First-principles data

RuInSn [P4/mbm, no. 127] by r2SCAN-L => density of electronic states g(E) within roughly 0.4 eV on either side of the Fermi level 0.566 states/eV per atom
Ni₃AuO [Pm-3m, no. 221] by r2SCAN+rVV10 => density of electronic states g(E) within roughly 0.4 eV on either side of the Fermi level 1.231 states/eV per atom
BaAg2 [Cmmm], Zn substituting for Ag, 1 in 16 by PBEsol (remark: doubtful) => density of electronic states g(E) within roughly 0.4 eV on either side of the Fermi level 0.447 states/eV per atom
Ba2NiGe [R3m] by HSE06 => density of electronic states g(E) within roughly 0.4 eV on either side of the Fermi level 0.564 states/eV per atom
CeYRh2P2 [Pc] by SOGGA => density of electronic states g(E) within roughly 0.4 eV on either side of the Fermi level 1.488 states/eV per atom
MoPt7 [I4/mmm] by PBEsol => density of electronic states g(E) within roughly 0.4 eV on either side of the Fermi level 1.117 states/eV per atom
VCoPt₁₄ [P4/mmm, no. 123], neutral vacancy on the Pt sublattice (site 4 of 5), 32 atoms per supercell by BEEF-vdW => density of electronic states g(E) within roughly 0.4 eV on either side of the Fermi level 1.213 states/eV per atom, spin polarisation of the electronic states near the Fermi level -10.30 %, total spin magnetic moment of the cell 6.03 Bohr magnetons, highest spin magnetic moment among all atomic sites 2.013 Bohr magnetons
CaRh₂GeP [I4mm, no. 107], Ge-site In, with 20% indium by revTPSS => density of electronic states g(E) within roughly 0.4 eV on either side of the Fermi level 0.461 states/eV per atom
Mn₃Fe₄ [R3m, no. 160], Fe-site Ru (site 1 of 4), with 6.25% ruthenium by PBEsol (remark: not the ground state; doubtful: the cells may be in different spin or electronic states, so their differences needn't come from the stated change) => density of electronic states g(E) within roughly 0.4 eV on either side of the Fermi level 1.294 states/eV per atom
La₆AsP₂Te₃ [P-1, no. 2], P-site Se, 1 in every 8 substituted by BEEF-vdW => density of electronic states g(E) within roughly 0.4 eV on either side of the Fermi level 0.520 states/eV per atom
Nb10SeO3 [Amm2] by r2SCAN+rVV10 (remark: doubtful) => density of electronic states g(E) within roughly 0.4 eV on either side of the Fermi level 0.667 states/eV per atom
La3IrPt2 [C2/m] by PBEsol => density of electronic states g(E) within roughly 0.4 eV on either side of the Fermi level 0.589 states/eV per atom